First-principles data

CsCl-type RhMg(110) surface | DFT-r2SCAN | surface energy: 1.71 J/m2
monoclinic InMg8Ag15Ge8Se32(101) surface in P2, No. 3 | DFT-r2SCAN | surface energy: 0.39 J/m2
orthorhombic TiGeSi(113) surface in Fdd2, No. 43 | DFT-r2SCAN | surface energy: 1.57 J/m2
trigonal Sn2Ni3Mn(10-13) surface in P-3m1, No. 164 | DFT-r2SCAN | surface energy: 1.14 J/m2
orthorhombic CoFeZr(110) surface in Imma, No. 74 | DFT-r2SCAN | surface energy: 2.39 J/m2
hexagonal Cu6As(21-30) surface in P6_3/m, No. 176 | DFT-r2SCAN | surface energy: 1.09 J/m2
monoclinic Nb2PSe2(20-1) surface in P2_1/m, No. 11 | DFT-r2SCAN | surface energy: 0.57 J/m2
Al2TeO6 in P321, (11-20) surface | DFT-r2SCAN | surface energy: 1.36 J/m2
tetragonal GaEu3O(001) surface in P4/mbm, No. 127 | DFT-r2SCAN | surface energy: 0.69 J/m2
Ta16InSe7 in P4mm, (001) surface | r²SCAN+rVV10 | surface energy: 0.37 J/m2
orthorhombic Y2Ge5(116) surface in Immm, No. 71 | DFT-r2SCAN (remark: perhaps lowered by a distortion) | surface energy: 0.92 J/m2
tetragonal Al14Ca2Sr10O32Te(100) surface in I-4, No. 82 | DFT-r2SCAN | surface energy: 1.09 J/m2
orthorhombic BeGeP2(110) surface in Pna2_1, No. 33 | DFT-r2SCAN (remark: may be polar) | surface energy: 1.04 J/m2
LiSiBO4 in I-4, (100) surface | DFT-r2SCAN | surface energy: 1.19 J/m2
tetragonal Al4Ca(101) surface in I4/mmm, No. 139 | DFT-r2SCAN | surface energy: 0.85 J/m2
rhombohedral PtCo(0001) surface in R-3m, No. 166 | DFT-r2SCAN | surface energy: 1.02 J/m2
NaSi6N4 in Cc, (010) surface | DFT-r2SCAN | surface energy: 1.33 J/m2
tetragonal Ag2Pt3Ni2(001) surface in I4/mmm, No. 139 | DFT-r2SCAN | surface energy: 1.11 J/m2
rhombohedral TaMg2BiO6(10-14) surface in R3, No. 146 | DFT-r2SCAN | surface energy: 1.10 J/m2
orthorhombic Cr2AlO5(023) surface in Cmcm, No. 63 | DFT-r2SCAN | surface energy: 1.07 J/m2
hexagonal Ni2K2Si2O7(10-10) surface in P6_3/mcm, No. 193 | r²SCAN+U | surface energy: 0.64 J/m2
orthorhombic Sn2Ir(311) surface in Cmce, No. 64 | DFT-r2SCAN | surface energy: 1.01 J/m2
orthorhombic SnHfO4(100) surface in Pmmm, No. 47 | DFT-r2SCAN | surface energy: 1.36 J/m2
triclinic Ga9Cu3O16(20-1) surface in P-1, No. 2 | r²SCAN+U+rVV10 (remark: perhaps lowered by a distortion) | surface energy: 1.46 J/m2
W4CoB4 in C2/m, (31-1) surface, no spin | DFT-r2SCAN | surface energy: 3.01 J/m2
hexagonal Ta5CN4(10-11) surface in P-6m2, No. 187 | DFT-r2SCAN | surface energy: 3.00 J/m2
Ba2InSb2F in P212121, (203) surface | r²SCAN+rVV10 | surface energy: 0.67 J/m2
Zr6Pd2Hg in I4/mmm, (109) surface | DFT-r2SCAN | surface energy: 1.56 J/m2
monoclinic Al4CaSiN6(20-1) surface in P2_1, No. 4 | DFT-r2SCAN | surface energy: 1.77 J/m2
monoclinic VCu2AgO4(11-1) surface in C2/c, No. 15 | DFT-r2SCAN | surface energy: 0.36 J/m2
tetragonal InCd3HgLiTe2Se4(111) surface in P-42_1m, No. 113 | DFT-r2SCAN | surface energy: 0.36 J/m2
monoclinic GaZn16Cd15PTe31(111) surface in Cm, No. 8 | DFT-r2SCAN | surface energy: 0.28 J/m2